{"compound": "Cr8N", "space_group": "P4_2/mnm", "method": "PBEsol", "bulk modulus [GPa]": 283}
{"compound": "Mg2DyIn3", "space_group": "Cmmm", "method": "MACE-MPA-0 (machine-learned potential)", "bulk modulus [GPa]": 49}
{"compound": "Lu2SbTe", "space_group": "Fd-3m", "method": "PET-MAD-S 1.6 (machine-learned potential)", "bulk modulus [GPa]": 67}
{"compound": "Mo4CoRh", "space_group": "F-43m", "method": "HSE06", "bulk modulus [GPa]": 211}
{"compound": "Y2AuZn3", "space_group": "P4mm", "method": "r2SCAN", "bulk modulus [GPa]": 75}
{"compound": "BaMn2F6", "space_group": "P-31m", "method": "PET-OMat-S (machine-learned potential)", "bulk modulus [GPa]": 53}
{"compound": "silver aluminium sulfide", "space_group": "P4_2/m", "method": "HSE06", "bulk modulus [GPa]": 7}
{"compound": "L12 Ni3Sn", "method": "SevenNet-l3i5 (machine-learned potential)", "bulk modulus [GPa]": 163}